Calculated properties

## BaSrIn4P4 (P2/m)
DFT-r2SCAN results
average nearest-neighbor distance around Sr (CN = 6): 3.132 Å
average nearest-neighbor distance around Ba (CN = 6): 3.174 Å

## BaSrCa₄O₆ (C2/m)
DFT-r2SCAN results
average nearest-neighbor distance around Sr (CN = 6): 2.569 Å
average nearest-neighbor distance around Ba (CN = 6): 2.644 Å

## Ba3Sr5Bi8O20 (Pm)
DFT-r2SCAN results
average nearest-neighbor distance around Sr (CN = 6): 2.569 Å
average nearest-neighbor distance around Ba (CN = 6): 2.725 Å

## Ba₃Sr₃TiO₈ (C2/m)
DFT-HSE06 results
average nearest-neighbor distance around Sr (CN = 6): 2.604 Å
average nearest-neighbor distance around Ba (CN = 6): 2.643 Å

## Sr₄PBr₅ (C2/m)
DFT-HSE06 results
average nearest-neighbor distance around Sr (CN = 6): 3.112 Å

## Ba3Sr5S8 (Amm2)
DFT-HSE06 results
average nearest-neighbor distance around Sr (CN = 6): 3.081 Å